DFT results

## Ni3RuSi4 (space group Pm)
r2SCAN results
Fermi velocity (RMS average): 5.46 10⁵ m/s
a-axis plasma frequency: 4.72 eV
plasma energy along the b direction: 3.34 eV
ω_p,c: 2.14 eV

## Nb4CrSi3 (space group I4/mcm, No. 140)
r2SCAN results
Fermi velocity (RMS average): 2.40 10⁵ m/s
a-axis plasma frequency: 1.98 eV
plasma energy along the b direction: 1.98 eV
ω_p,c: 1.86 eV

## TiMoRe2 (space group Fm-3m)
r2SCAN results
Fermi velocity (RMS average): 5.55 10⁵ m/s
a-axis plasma frequency: 3.95 eV
plasma energy along the b direction: 3.95 eV
ω_p,c: 3.95 eV

## NaMgAl3 (space group I-4m2, No. 119)
r2SCAN results
Fermi velocity (RMS average): 8.90 10⁵ m/s
a-axis plasma frequency: 5.99 eV
plasma energy along the b direction: 5.99 eV
ω_p,c: 3.42 eV

## Ba2In2Bi3 (space group C2/m, No. 12)
r2SCAN results
Fermi velocity (RMS average): 4.71 10⁵ m/s
a-axis plasma frequency: 1.17 eV
plasma energy along the b direction: 2.15 eV
ω_p,c: 0.92 eV

## InHf4N3 (space group P6_3/mmc, No. 194)
r2SCAN results
Fermi velocity (RMS average): 4.33 10⁵ m/s
a-axis plasma frequency: 2.87 eV
plasma energy along the b direction: 2.87 eV
ω_p,c: 2.74 eV

## Y3ZrN4 (space group R-3m, No. 166)
r2SCAN results
Fermi velocity (RMS average): 7.34 10⁵ m/s
a-axis plasma frequency: 4.50 eV
plasma energy along the b direction: 4.50 eV
ω_p,c: 2.74 eV

## NaZr3N4 (space group R-3m, No. 166)
r2SCAN results
Fermi velocity (RMS average): 5.29 10⁵ m/s
a-axis plasma frequency: 3.83 eV
plasma energy along the b direction: 3.83 eV
ω_p,c: 0.73 eV